Relaxed structures from a DFT study of these cases:
- the reaction FC6H4NH2* → FC6H4NH2 at a full inhibitor layer of FC6H4NH2 (bound by FC6H4NH2 + OH* → C6H5NF* + H2O; 3.3 per nm²) on amorphous HfO2 with 6.7 OH per nm²
- the reaction C6H5FN* + H* → FC6H4NH2 at a full inhibitor layer of FC6H4NH2 (bound by FC6H4NH2 + OH* → C6H5NF* + H2O; 3.3 per nm²) on amorphous HfO2 with 6.7 OH per nm²

They can include metastable forms and reference structures, such as a clean host or a free molecule. Learned potentials proposed many of the starting structures, and made any amorphous part.

A slab (C24F4H30Hf28N4O59), relaxed in r2SCAN+rVV10 with the first 49 atoms held:
149
Lattice="11.0452 0 0 -0.3012 10.8186 0 0 0 32.5" pbc="T T F"
H 3.936 6.808 6
O 4.147 7.473 6.655
H 0.503 1.544 7.021
H 2.618 3.776 7.005
O 1.034 0.885 7.479
O 1.971 3.436 7.627
H 6.892 8.544 7.691
O 1.544 9.102 7.869
O 9.528 8.735 8.066
Hf 3.057 7.979 8.209
H 4.377 10.627 8.22
O 2.018 6.307 8.3
O 4.565 9.685 8.312
O 6.901 8.257 8.61
Hf -0.088 9.996 8.559
O 10.165 4.413 8.75
Hf 2.333 1.742 8.914
O 4.261 1.958 8.916
Hf 1.026 4.792 8.981
H 6.879 6.044 8.958
O 9.872 0.572 9.287
O 6.962 5.309 9.578
O 7.571 2.533 9.751
Hf 8.725 8.243 9.782
O 1.72 0.124 9.932
Hf 5.617 9.168 10.042
O 1.548 3.061 10.13
Hf 8.717 4.309 10.109
O 3.958 7.954 10.117
Hf 5.618 2.347 10.356
O 9.403 6.454 10.389
O 10.53 9.066 10.431
O 5.564 0.263 10.567
Hf 8.797 1.012 10.78
O 7.66 9.826 10.836
O 0.983 5.385 10.872
O 5.046 4.194 10.951
O 6.887 7.56 10.973
O 9.74 2.813 11.216
Hf 6.206 5.764 11.69
O 1.466 8.172 11.661
Hf 0.733 10.249 11.7
Hf -0.152 6.857 11.828
Hf 0.517 3.438 11.92
O 7.726 4.499 11.956
O 4.279 2.079 12.061
O 6.846 1.814 12.203
Hf 3.387 7.977 12.179
O 5.192 9.052 12.168
O 9.985 0.179 12.249
O 4.181 6.147 12.344
O 1.009 1.496 12.367
O 10.27 5.042 12.609
O 2.798 10.201 12.596
Hf 5.145 0.319 12.671
Hf 4.05 3.971 12.821
O 9.402 8.121 12.822
Hf 7.373 8.691 12.753
O 2.049 4.073 13.14
O 6.792 6.862 13.452
O 6.71 10.459 13.478
Hf 7.417 3.174 13.567
O 5.803 4.365 13.61
O 0.444 9.908 13.734
O 0.408 6.841 13.909
Hf 10.765 1.058 13.991
O -0.052 3.14 14.201
O 8.838 1.763 14.275
O 3.02 8.105 14.26
O 4.492 0.052 14.634
O 3.816 2.734 14.57
Hf 10.255 5.126 14.595
Hf 10.145 8.604 14.755
Hf 2.249 10.067 14.772
O 6.45 1.865 14.905
O 8.273 4.69 14.91
O 7.84 8.719 14.929
Hf 7.838 0.21 15.142
O 1.54 1.214 15.108
Hf 1.898 3.319 15.056
O 3.257 5.209 15.157
Hf 7.456 6.62 15.334
Hf 1.914 6.795 15.356
O 9.56 10.507 15.357
O 9.514 6.82 15.566
O 0.798 4.971 15.832
O 0.986 8.616 15.844
Hf 4.723 1.629 15.937
O 5.907 6.106 16.434
H 8.159 2.44 16.576
H 6.491 3.524 16.716
N 3.229 0.106 16.906
O 3.043 3.078 16.927
O 5.568 3.352 16.93
Hf 4.323 5.048 16.874
N 6.582 0.299 17.008
H 2.418 0.683 17.115
H 4.465 8.74 17.092
O 2.884 6.658 17.195
H 5.849 10.304 17.44
C 8.38 1.888 17.482
N 7.745 7.609 17.642
H 7.566 8.604 17.552
H 2.739 2.981 17.838
C 7.589 0.789 17.869
H 10.085 3.14 17.924
H 2.852 7.265 17.942
H 9.821 9.273 17.852
H 6.942 7.171 18.081
C 4.12 9.121 18.052
C 3.278 10.241 18.083
C 9.478 2.296 18.236
C 8.955 7.364 18.349
C 9.973 8.312 18.336
C 0.149 8.034 18.934
H 0.956 8.758 18.923
N 4.047 4.961 18.976
H 8.36 5.395 18.98
C 9.156 6.132 18.968
C 7.919 0.146 19.077
H 5.059 7.536 19.201
C 4.468 8.445 19.222
H 6.313 3.566 19.329
H 3.227 5.484 19.264
C 2.809 10.667 19.338
H 2.467 0.722 19.399
C 9.777 1.616 19.397
H 7 10.142 19.425
C 0.321 6.806 19.539
C 10.373 5.845 19.573
C 9.003 0.554 19.839
C 4.282 3.967 19.922
C 5.514 3.295 20.007
F 10.85 2 20.126
H 10.548 4.898 20.068
F 1.515 6.535 20.123
C 3.975 8.896 20.432
C 3.148 10.002 20.507
H 9.254 0.054 20.766
C 3.28 3.597 20.84
H 2.326 4.113 20.811
H 6.682 1.792 21.017
C 5.729 2.3 20.951
H 2.785 10.338 21.47
F 4.299 8.235 21.557
C 4.714 1.97 21.829
C 3.491 2.609 21.793
H 2.717 2.338 22.501
F 4.925 0.994 22.744

A slab (C24F4H30Hf28N4O59), relaxed in r2SCAN+rVV10 with the first 49 atoms held:
149
Lattice="11.0452 0 0 -0.3012 10.8186 0 0 0 32.5" pbc="T T F"
H 3.936 6.808 6
O 4.147 7.473 6.655
H 0.503 1.544 7.021
H 2.618 3.776 7.005
O 1.034 0.885 7.479
O 1.971 3.436 7.627
H 6.892 8.544 7.691
O 1.544 9.102 7.869
O 9.528 8.735 8.066
Hf 3.057 7.979 8.209
H 4.377 10.627 8.22
O 2.018 6.307 8.3
O 4.565 9.685 8.312
O 6.901 8.257 8.61
Hf -0.088 9.996 8.559
O 10.165 4.413 8.75
Hf 2.333 1.742 8.914
O 4.261 1.958 8.916
Hf 1.026 4.792 8.981
H 6.879 6.044 8.958
O 9.872 0.572 9.287
O 6.962 5.309 9.578
O 7.571 2.533 9.751
Hf 8.725 8.243 9.782
O 1.72 0.124 9.932
Hf 5.617 9.168 10.042
O 1.548 3.061 10.13
Hf 8.717 4.309 10.109
O 3.958 7.954 10.117
Hf 5.618 2.347 10.356
O 9.403 6.454 10.389
O 10.53 9.066 10.431
O 5.564 0.263 10.567
Hf 8.797 1.012 10.78
O 7.66 9.826 10.836
O 0.983 5.385 10.872
O 5.046 4.194 10.951
O 6.887 7.56 10.973
O 9.74 2.813 11.216
Hf 6.206 5.764 11.69
O 1.466 8.172 11.661
Hf 0.733 10.249 11.7
Hf -0.152 6.857 11.828
Hf 0.517 3.438 11.92
O 7.726 4.499 11.956
O 4.279 2.079 12.061
O 6.846 1.814 12.203
Hf 3.387 7.977 12.179
O 5.192 9.052 12.168
O 9.983 0.18 12.25
O 4.18 6.147 12.343
O 1.008 1.496 12.367
O 10.27 5.042 12.609
O 2.797 10.202 12.596
Hf 5.145 0.319 12.671
Hf 4.049 3.971 12.82
O 9.402 8.121 12.823
Hf 7.374 8.691 12.753
O 2.049 4.073 13.14
O 6.791 6.862 13.452
O 6.71 10.459 13.477
Hf 7.416 3.174 13.568
O 5.803 4.367 13.609
O 0.443 9.908 13.735
O 0.407 6.841 13.909
Hf 10.765 1.059 13.991
O -0.051 3.14 14.201
O 8.838 1.764 14.275
O 3.021 8.104 14.259
O 4.493 0.05 14.634
O 3.817 2.735 14.57
Hf 10.256 5.127 14.595
Hf 10.144 8.604 14.758
Hf 2.249 10.07 14.773
O 6.449 1.866 14.905
O 8.274 4.692 14.906
O 7.842 8.719 14.928
Hf 7.839 0.209 15.14
O 1.542 1.213 15.107
Hf 1.897 3.32 15.055
O 3.259 5.208 15.155
Hf 7.457 6.619 15.335
Hf 1.917 6.796 15.353
O 9.56 10.509 15.358
O 9.513 6.819 15.568
O 0.8 4.972 15.831
O 0.987 8.616 15.842
Hf 4.723 1.63 15.935
O 5.911 6.097 16.435
H 8.186 2.43 16.56
H 6.494 3.503 16.768
N 3.235 0.106 16.908
O 3.04 3.079 16.926
Hf 4.322 5.043 16.874
N 6.596 0.299 17.005
O 5.563 3.341 16.95
H 2.427 0.682 17.131
H 4.453 8.728 17.062
O 2.89 6.662 17.189
H 5.859 10.307 17.44
C 8.372 1.908 17.494
N 7.736 7.614 17.644
H 7.513 8.602 17.561
H 2.738 2.989 17.838
C 7.573 0.816 17.885
H 2.85 7.262 17.94
H 9.742 9.363 17.858
H 10.044 3.192 17.967
C 4.141 9.117 18.029
H 6.954 7.143 18.086
C 3.314 10.248 18.08
C 9.43 2.354 18.281
C 8.96 7.416 18.339
C 9.937 8.404 18.33
C 9.215 6.186 18.944
C 0.13 8.167 18.912
H 0.91 8.919 18.901
N 4.029 4.97 18.973
H 8.448 5.418 18.955
C 7.856 0.216 19.125
H 3.213 5.506 19.246
H 5.094 7.527 19.159
C 4.518 8.445 19.192
C 2.895 10.691 19.346
H 2.57 0.757 19.423
H 6.281 3.56 19.377
C 9.68 1.72 19.48
C 10.447 5.94 19.533
C 0.357 6.94 19.499
H 6.933 10.215 19.47
C 8.899 0.663 19.921
C 4.249 3.995 19.942
H 10.664 4.995 20.015
C 5.473 3.314 20.055
F 1.57 6.707 20.063
F 10.709 2.146 20.247
C 4.073 8.912 20.414
C 3.264 10.031 20.509
H 2.285 4.18 20.806
H 9.111 0.199 20.876
C 3.235 3.656 20.859
C 5.671 2.346 21.029
H 6.619 1.831 21.119
F 4.425 8.254 21.532
H 2.939 10.377 21.481
C 3.427 2.693 21.84
C 4.647 2.049 21.907
H 2.644 2.447 22.547
F 4.843 1.098 22.852

A slab (C18F3H24Hf28N3O59), relaxed in r2SCAN+rVV10 with the first 49 atoms held:
135
Lattice="11.0452 0 0 -0.3012 10.8186 0 0 0 32.5" pbc="T T F"
H 3.936 6.808 6
O 4.147 7.473 6.655
H 0.503 1.544 7.021
H 2.618 3.776 7.005
O 1.034 0.885 7.479
O 1.971 3.436 7.627
H 6.892 8.544 7.691
O 1.544 9.102 7.869
O 9.528 8.735 8.066
Hf 3.057 7.979 8.209
H 4.377 10.627 8.22
O 2.018 6.307 8.3
O 4.565 9.685 8.312
O 6.901 8.257 8.61
Hf -0.088 9.996 8.559
O 10.165 4.413 8.75
Hf 2.333 1.742 8.914
O 4.261 1.958 8.916
Hf 1.026 4.792 8.981
H 6.879 6.044 8.958
O 9.872 0.572 9.287
O 6.962 5.309 9.578
O 7.571 2.533 9.751
Hf 8.725 8.243 9.782
O 1.72 0.124 9.932
Hf 5.617 9.168 10.042
O 1.548 3.061 10.13
Hf 8.717 4.309 10.109
O 3.958 7.954 10.117
Hf 5.618 2.347 10.356
O 9.403 6.454 10.389
O 10.53 9.066 10.431
O 5.564 0.263 10.567
Hf 8.797 1.012 10.78
O 7.66 9.826 10.836
O 0.983 5.385 10.872
O 5.046 4.194 10.951
O 6.887 7.56 10.973
O 9.74 2.813 11.216
Hf 6.206 5.764 11.69
O 1.466 8.172 11.661
Hf 0.733 10.249 11.7
Hf -0.152 6.857 11.828
Hf 0.517 3.438 11.92
O 7.726 4.499 11.956
O 4.279 2.079 12.061
O 6.846 1.814 12.203
Hf 3.387 7.977 12.179
O 5.192 9.052 12.168
O 9.993 0.178 12.241
O 4.175 6.147 12.344
O 1.009 1.5 12.372
O 10.282 5.043 12.62
O 2.8 10.207 12.598
Hf 5.143 0.322 12.68
Hf 7.375 8.705 12.747
Hf 4.053 3.97 12.828
O 9.392 8.107 12.841
O 2.052 4.08 13.154
O 6.762 6.868 13.413
O 6.711 10.454 13.493
Hf 7.419 3.165 13.56
O 5.81 4.386 13.617
O 0.442 9.9 13.739
O 0.388 6.848 13.934
Hf 10.768 1.055 13.994
O -0.044 3.142 14.225
O 8.839 1.757 14.253
O 3.013 8.111 14.259
O 4.491 0.069 14.641
O 3.823 2.736 14.563
Hf 10.28 5.127 14.608
Hf 10.142 8.591 14.787
Hf 2.249 10.084 14.783
O 6.445 1.871 14.882
O 8.293 4.679 14.868
O 7.82 8.675 14.954
O 1.546 1.208 15.114
Hf 1.921 3.313 15.074
Hf 7.839 0.227 15.159
O 3.302 5.232 15.182
Hf 7.451 6.583 15.239
O 9.549 10.496 15.333
Hf 1.93 6.805 15.37
O 9.478 6.809 15.641
O 0.828 4.98 15.841
O 0.972 8.608 15.863
Hf 4.737 1.647 15.958
O 6.03 6.22 16.52
H 8.095 2.655 16.56
H 6.529 3.571 16.707
H 4.729 8.873 16.762
N 3.261 0.066 16.908
O 3.089 3.073 16.921
O 5.593 3.423 16.868
Hf 4.399 5.134 16.876
N 6.612 0.436 17.045
H 2.445 0.579 17.234
O 2.918 6.711 17.198
C 8.481 2.004 17.333
H 10.282 3.187 17.535
H 5.96 10.419 17.508
C 7.766 0.864 17.743
H 2.783 2.958 17.83
C 4.392 9.097 17.772
C 9.735 2.309 17.862
H 2.984 7.403 17.865
C 3.422 10.089 17.975
H 5.663 7.598 18.671
C 8.34 0.072 18.759
C 10.272 1.476 18.815
C 4.922 8.37 18.84
N 4.066 4.962 18.953
H 7.498 10.018 19.112
C 9.581 0.37 19.291
F 0.463 1.742 19.301
H 6.422 3.754 19.286
H 3.218 5.433 19.251
C 2.96 10.289 19.286
H 2.509 0.23 19.47
C 4.345 3.913 19.825
C 5.625 3.336 19.888
C 4.448 8.614 20.114
H 9.721 10.567 20.06
C 3.46 9.555 20.351
H 2.357 3.81 20.648
C 5.893 2.26 20.72
C 3.352 3.374 20.662
H 6.883 1.822 20.767
F 4.949 7.912 21.147
H 3.114 9.725 21.362
C 4.882 1.759 21.52
C 3.615 2.308 21.513
H 2.846 1.903 22.16
F 5.146 0.711 22.335

A slab (C18F3H24Hf28N3O59), relaxed in r2SCAN+rVV10 with the first 49 atoms held:
135
Lattice="11.0452 0 0 -0.3012 10.8186 0 0 0 32.5" pbc="T T F"
H 3.936 6.808 6
O 4.147 7.473 6.655
H 0.503 1.544 7.021
H 2.618 3.776 7.005
O 1.034 0.885 7.479
O 1.971 3.436 7.627
H 6.892 8.544 7.691
O 1.544 9.102 7.869
O 9.528 8.735 8.066
Hf 3.057 7.979 8.209
H 4.377 10.627 8.22
O 2.018 6.307 8.3
O 4.565 9.685 8.312
O 6.901 8.257 8.61
Hf -0.088 9.996 8.559
O 10.165 4.413 8.75
Hf 2.333 1.742 8.914
O 4.261 1.958 8.916
Hf 1.026 4.792 8.981
H 6.879 6.044 8.958
O 9.872 0.572 9.287
O 6.962 5.309 9.578
O 7.571 2.533 9.751
Hf 8.725 8.243 9.782
O 1.72 0.124 9.932
Hf 5.617 9.168 10.042
O 1.548 3.061 10.13
Hf 8.717 4.309 10.109
O 3.958 7.954 10.117
Hf 5.618 2.347 10.356
O 9.403 6.454 10.389
O 10.53 9.066 10.431
O 5.564 0.263 10.567
Hf 8.797 1.012 10.78
O 7.66 9.826 10.836
O 0.983 5.385 10.872
O 5.046 4.194 10.951
O 6.887 7.56 10.973
O 9.74 2.813 11.216
Hf 6.206 5.764 11.69
O 1.466 8.172 11.661
Hf 0.733 10.249 11.7
Hf -0.152 6.857 11.828
Hf 0.517 3.438 11.92
O 7.726 4.499 11.956
O 4.279 2.079 12.061
O 6.846 1.814 12.203
Hf 3.387 7.977 12.179
O 5.192 9.052 12.168
O 9.882 0.19 12.324
O 4.213 6.151 12.34
O 0.948 1.464 12.373
Hf 5.093 0.289 12.645
O 10.289 5.041 12.61
O 2.797 10.196 12.553
O 9.421 8.109 12.84
Hf 7.383 8.692 12.754
Hf 4.037 3.965 12.861
O 2.03 4.01 13.123
O 6.85 6.837 13.412
Hf 7.496 3.26 13.502
O 6.658 10.434 13.548
O 5.846 4.304 13.609
O 0.454 9.912 13.728
O 0.469 6.832 13.904
Hf 10.696 1.051 14.029
O 10.934 3.107 14.199
O 3.071 8.133 14.242
O 8.617 1.705 14.448
O 3.799 2.65 14.521
O 4.462 0.165 14.591
Hf 10.356 5.138 14.607
O 8.357 4.723 14.75
Hf 10.248 8.563 14.788
Hf 2.262 10.074 14.77
O 3.383 5.185 14.929
Hf 1.929 3.228 15.044
O 7.896 8.651 14.969
O 1.491 1.182 15.111
Hf 7.587 10.802 15.23
Hf 7.546 6.557 15.294
Hf 2.064 6.734 15.353
O 9.644 10.461 15.434
O 9.61 6.814 15.639
O 0.938 4.947 15.768
O 1.058 8.581 15.834
Hf 4.706 1.597 16.06
O 5.766 3.316 16.195
O 5.882 6.406 16.257
O 6.487 0.646 16.382
Hf 4.652 4.906 16.537
H 5.049 9.269 16.833
N 3.209 0.051 16.904
O 3.121 3.07 16.879
H 8.136 3.033 16.968
O 3.011 6.445 17.143
H 2.355 0.504 17.22
H 10.024 1.429 17.41
C 9.042 3.361 17.468
C 10.08 2.469 17.713
N 8.065 5.58 17.656
C 4.462 9.177 17.738
H 2.773 2.965 17.773
H 3.165 7.097 17.835
C 9.148 4.688 17.892
H 7.172 5.15 17.91
C 3.297 9.937 17.889
H 8.162 6.402 18.244
H 6.081 2.371 18.309
C 0.157 2.928 18.375
C 10.314 5.126 18.518
F 1.162 2.045 18.649
H 5.77 7.704 18.613
N 4.885 4.745 18.665
C 4.879 8.305 18.739
C 0.308 4.241 18.772
H 10.412 6.164 18.816
C 2.528 9.75 19.047
C 5.379 2.397 19.136
H 4.519 5.543 19.174
H 1.616 10.324 19.172
H 1.22 4.564 19.26
C 4.744 3.617 19.459
H 5.727 0.338 19.681
C 5.223 1.264 19.93
C 4.105 8.169 19.877
C 2.921 8.867 20.041
C 3.953 3.637 20.624
F 4.502 7.306 20.843
H 3.474 4.567 20.913
H 2.341 8.741 20.945
C 4.431 1.338 21.059
C 3.798 2.512 21.421
F 4.288 0.245 21.847
H 3.196 2.542 22.321
